- YAgS2 (P212121), Zr substituting for Y, 25% Zr: r²SCAN+D3(BJ)-ATM (remark: doubtful: the moment doesn't fit the electron count, so bands are partly filled on this k-mesh) total magnetic moment per cell 0.714 μB, maximum site-projected spin moment 0.343 μB